DFT results

PBEsol ΔSCF on r2SCAN+rVV10 geometries run on (101)-oriented α-cristobalite SiO₂ with 4.9 × 10¹⁴ surface Si-CH₃ groups/cm², surface Si atom (bonded to 3 O, and to F of the adsorbate; 2.3 Å below the adsorbate-free surface's top heavy atom) beside reacted WF6 (split into CH3F5W (with CH3 from the slab, with no bond to the surface) and F (on Si)), adsorbed at a surface density of 0.61 × 10¹⁴ per cm² (remark: its lab check passed, but had no case like this; other products may be lower) finished: core-level Si 2p3/2 binding energy (from the vacuum level of the adsorbate-free surface, calibrated to one measured line) = 107.88 eV, core-level Si 2p3/2 binding-energy shift (relative to the substrate's own line) = 0.66 eV
PBEsol ΔSCF on r2SCAN+rVV10 geometries run on (111)-oriented CoSi₂ with a bare surface ending in the atomic planes Si, Co, Si, Si atom (bonded to 2 H and 2 N, and to Co of the surface) of intact adsorbed SiH2(NEt2)2, adsorbed at a surface density of 0.91 × 10¹⁴ per cm² (remark: its lab check passed, but had no case like this; partly dissociated, with a bond stretched by over 18%; at best metastable, as a reacted form is lower) finished: core-level Si 2p3/2 binding energy (from the Fermi level, calibrated to one measured line) = 99.92 eV, core-level Si 2p3/2 binding-energy shift (relative to the substrate's own line) = 0.34 eV
PBEsol ΔSCF on r2SCAN+rVV10 geometries run on pristine p(2×2)-reconstructed Si(100) with buckled dimers, surface Si atom (bonded to 3 Si, and to Si of the adsorbate; 0.3 Å below the adsorbate-free surface's top heavy atom) beside reacted SiH(NMe2)3 (split into C4H13N2Si (on Si) and C2H6N (on Si)), adsorbed at a surface density of 0.85 × 10¹⁴ per cm² (remark: its lab check passed, but had no case like this; other products may be lower) finished: core-level Si 2p3/2 binding energy (from the vacuum level of the adsorbate-free surface, calibrated to one measured line) = 104.55 eV, core-level Si 2p3/2 binding-energy shift (relative to the substrate's own line) = 0.21 eV
r2SCAN ΔSCF on r2SCAN+rVV10 geometries run on 4H-SiC(0001) with a full monolayer of hydrogen atop the surface silicon atoms, surface Si atom (bonded to 3 C, and to O of the adsorbate; level with the adsorbate-free surface's top heavy atom; one of 2 alike) beside reacted O2 (split into 2 × OH (with H from the slab, on Si)), adsorbed at a surface density of 1.02 × 10¹⁴ per cm² (remark: other products may be lower) finished: core-level Si 2p3/2 binding energy (from the vacuum level of the adsorbate-free surface, calibrated to one measured line) = 105.94 eV, core-level Si 2p3/2 binding-energy shift (relative to the substrate's own line) = 0.31 eV, initial-state part of the Si 2p3/2 shift (relative to the substrate's own line) = -0.08 eV, final-state (screening) part of the Si 2p3/2 shift (relative to the substrate's own line) = 0.39 eV
r2SCAN ΔSCF on r2SCAN+rVV10 geometries run on InGaZnO₄ (amorphous, bare surface), Si atom (bonded to 3 Cl, and to O of the surface) of intact adsorbed SiHCl3, adsorbed at a surface density of 0.86 × 10¹⁴ per cm² (remark: its lab check passed, but had no case like this; one small patch, and a learned potential made the glass; partly dissociated, with a bond stretched by over 18%; at best metastable, as a reacted form is lower) finished: core-level Si 2p3/2 binding energy (from the vacuum level of the adsorbate-free surface, calibrated to one measured line) = 109.26 eV
PBEsol ΔSCF on r2SCAN+rVV10 geometries run on bare C54-TiSi2(001), surface Si atom (bonded to 4 Ti and 2 Si, and to Si of the adsorbate; level with the adsorbate-free surface's top heavy atom) beside reacted Si2H6 (split into 2 × SiH3 (on Si and Ti)), coverage 0.64 per nm² (remark: its lab check passed, but had no case like this; the thin slab distorts; the surface is metastable, as it has a lower form; other products may be lower) finished: core-level Si 2p3/2 binding energy (from the Fermi level, calibrated to one measured line) = 99.39 eV, core-level Si 2p3/2 binding-energy shift (relative to the substrate's own line) = 0.23 eV
r2SCAN ΔSCF on r2SCAN+rVV10 geometries run on clean α-Al₂O₃(0001), Si atom (in Cl5Si2; bonded to 2 Cl and Si, and to 3 O of the surface) of reacted Si2Cl6 (split into Cl5Si2 (on Al and O) and Cl (on Al)), adsorbed at a surface density of 0.73 × 10¹⁴ per cm² (remark: its lab check passed, but had no case like this; other products may be lower) finished: core-level Si 2p3/2 binding energy (from the vacuum level of the adsorbate-free surface, calibrated to one measured line) = 107.86 eV
r2SCAN ΔSCF on r2SCAN+rVV10 geometries run on monoclinic HfO₂(001) after fluorination, with 7.6 F atoms/nm² in bridge sites, Si atom (in C3H9Si; bonded to 3 C, and to O of the surface) of reacted SiMe3Cl (split into C3H9Si (on O) and Cl (on Hf)), adsorbed at a surface density of 0.95 × 10¹⁴ per cm² (remark: its lab check passed, but had no case like this; one of several forms of this termination; the surface is metastable, as it has a lower form; other products may be lower) finished: core-level Si 2p3/2 binding energy (from the vacuum level of the adsorbate-free surface, calibrated to one measured line) = 106.40 eV
PBEsol ΔSCF on r2SCAN+rVV10 geometries run on NiSi(010) (clean surface, Pnma indexing, b = shortest axis), Si atom (bonded to H and 3 Cl, and to Si of the surface) of intact adsorbed SiHCl3, adsorbed at a surface density of 0.89 × 10¹⁴ per cm² (remark: its lab check passed, but had no case like this; the thin slab distorts; the surface is metastable, as it has a lower form; at best metastable, as a reacted form is lower) finished: core-level Si 2p3/2 binding energy (from the Fermi level, calibrated to one measured line) = 101.24 eV, core-level Si 2p3/2 binding-energy shift (relative to the substrate's own line) = 1.48 eV
r2SCAN ΔSCF on r2SCAN+rVV10 geometries run on bare AlN(10-10), Si atom (in C4H12NSi; bonded to 2 C and N, and to N of the surface) of reacted SiMe3(NMe2) (split into C4H12NSi (on Al and N) and CH3 (on Al)), coverage 1.08 per nm² (remark: its lab check passed, but had no case like this; other products may be lower) finished: core-level Si 2p3/2 binding energy (from the vacuum level of the adsorbate-free surface, calibrated to one measured line) = 106.30 eV
r2SCAN ΔSCF on r2SCAN+rVV10 geometries run on Ir(111)-(2×2) with 0.25 ML of O in fcc sites, Si atom (in ClSi; bonded to Cl, and to O and 2 Ir of the surface) of reacted SiH3Cl (split into ClSi (on Ir and O), 2 × H (on Ir) and OH (with O from the slab, with no bond to the surface)), adsorbed at a surface density of 0.98 × 10¹⁴ per cm² (remark: its lab check passed, but had no case like this; other products may be lower) finished: core-level Si 2p3/2 binding energy (from the Fermi level, calibrated to one measured line) = 100.97 eV
HSE06 ΔSCF on r2SCAN+rVV10 geometries run on bare Si0.5Ge0.5(100), with buckled dimers (p(2×2)), surface Si atom (bonded to 3 Ge, and to Cl of the adsorbate; 0.5 Å below the adsorbate-free surface's top heavy atom) beside reacted SiHCl3 (split into Cl2HSi (on Ge) and Cl (on Si)), coverage 0.82 per nm² (remark: its lab check passed, but had no case like this; one random arrangement of the alloy; other products may be lower) finished: core-level Si 2p3/2 binding energy (from the vacuum level of the adsorbate-free surface, calibrated to one measured line) = 105.08 eV, core-level Si 2p3/2 binding-energy shift (relative to the substrate's own line) = 0.85 eV
PBEsol ΔSCF on r2SCAN+rVV10 geometries run on clean RuAl(110) surface, Si atom (bonded to 2 H and 2 N, and to 2 Ru of the surface) of intact adsorbed SiH2(NMe2)2, adsorbed at a surface density of 1.00 × 10¹⁴ per cm² (remark: its lab check passed, but had no case like this; at best metastable, as a reacted form is lower) finished: core-level Si 2p3/2 binding energy (from the Fermi level, calibrated to one measured line) = 100.01 eV
PBEsol ΔSCF on r2SCAN+rVV10 geometries run on germanium (100) surface (2×1) whose dimers each carry one hydrogen atom and one OH group, with all the groups on the same side of the row, Si atom (in C3H9Si; bonded to 3 C, and to O of the surface) of the adsorbed product of the step O-H* + SiMe3(NMe2) → O-SiMe3* + HNMe2, adsorbed at a surface density of 0.78 × 10¹⁴ per cm² (remark: its lab check passed, but had no case like this; the product may have lower forms) finished: core-level Si 2p3/2 binding energy (from the vacuum level of the adsorbate-free surface, calibrated to one measured line) = 105.09 eV
PBEsol ΔSCF on r2SCAN+rVV10 geometries run on clean MgO(100) surface, Si atom (in H9NSi3; bonded to 2 H and N, and to O of the surface) of reacted trisilylamine (rearranged), adsorbed at a surface density of 0.71 × 10¹⁴ per cm² (remark: its lab check passed, but had no case like this; other products may be lower) finished: core-level Si 2p3/2 binding energy (from the vacuum level of the adsorbate-free surface, calibrated to one measured line) = 105.60 eV
PBEsol ΔSCF on r2SCAN+rVV10 geometries run on a-Si₃N₄ surface at coverages of 4.3 nm⁻² for NH₂ and 4.3 nm⁻² for NH, surface Si atom (bonded to 4 N, and to N of the adsorbate; 1.6 Å below the adsorbate-free surface's top heavy atom) beside the adsorbed product of the step N-H* + Hf(NMe2)4 → N-Hf(NMe2)3* + HNMe2, adsorbed at a surface density of 0.86 × 10¹⁴ per cm² (remark: its lab check passed, but had no case like this; one small patch, and a learned potential made the glass; the surface is metastable, as it has a lower form; the product may have lower forms) finished: core-level Si 2p3/2 binding energy (from the vacuum level of the adsorbate-free surface, calibrated to one measured line) = 105.15 eV, core-level Si 2p3/2 binding-energy shift (relative to the substrate's own line) = 0.04 eV
PBEsol ΔSCF on r2SCAN+rVV10 geometries run on uncovered (0001) face of ruthenium, Si atom (in SiH; bonded to H, and to 3 Ru of the surface) of reacted SiH2 (split into SiH (on Ru) and H (on Ru)), adsorbed at a surface density of 0.99 × 10¹⁴ per cm² (remark: its lab check passed, but had no case like this; other products may be lower) finished: core-level Si 2p3/2 binding energy (from the Fermi level, calibrated to one measured line) = 98.95 eV
RPBE ΔSCF on r2SCAN+rVV10 geometries run on uncovered (111) face of rhodium, Si atom (in ISi; bonded to I, and to 3 Rh of the surface) of reacted SiI4 (split into ISi (on Rh) and 3 × I (on Rh)), adsorbed at a surface density of 1.01 × 10¹⁴ per cm² (remark: its lab check passed, but had no case like this; other products may be lower) finished: core-level Si 2p3/2 binding energy (from the Fermi level, calibrated to one measured line) = 99.43 eV
HSE06 ΔSCF on r2SCAN+rVV10 geometries run on gaseous methoxytrimethylsilane (SiMe3(OMe)), Si atom (bonded to O and 3 C), isolated gas-phase molecule finished: core-level Si 2p3/2 binding energy (from the vacuum level, calibrated to one measured line) = 106.34 eV, core-level Si 2p3/2 binding-energy shift (relative to Si bonded to 4 H in gaseous SiH4) = -0.76 eV
PBEsol ΔSCF on r2SCAN+rVV10 geometries run on uncovered (110) face of molybdenum, Si atom (in C3H7Si; bonded to C, and to 4 Mo of the surface) of reacted Si(nPr)Cl3 (split into C3H7Si (on Mo) and 3 × Cl (on Mo)), adsorbed at a surface density of 0.89 × 10¹⁴ per cm² (remark: its lab check passed, but had no case like this; other products may be lower) finished: core-level Si 2p3/2 binding energy (from the Fermi level, calibrated to one measured line) = 98.78 eV